First-principles data

La2Ir3Al9 [Cmcm] by DFT-r2SCAN → shear modulus 81.9 GPa, Young's modulus 203 GPa, Poisson ratio 0.24, density 7.46 g/cm³, hydrostatic bulk modulus 128 GPa, universal anisotropy index 0.09
GdCr2Si2 [I4/mmm], Mössbauer signal from 155Gd nuclei by DFT-r2SCAN → isomer shift against a source in SmPd3 (Gd) 0.52 mm/s, quadrupole coupling (Gd) -1.75 mm/s, field gradient Vzz (Gd) -3.97 ×10²¹ V/m², field gradient's asymmetry (Gd) 0.00